Formula	Theory	Remark	Electron barrier [eV]	Hole barrier [eV]
HfGa3 on GaN(000-1)	r²SCAN with HSE06 band edges	this method failed its lab check	0.66	2.49